Computed values

Q: What does HSE06 give for CdZn2HgS3Se (space group P1)?
A: The theoretical band-gap energy is 1.82 eV.

Task: estimate the MS1 result for Ca2LaBiO6 (calcium lanthanum bismuth oxide) (space group R-3).
Answer: formation energy -2.47 eV per atom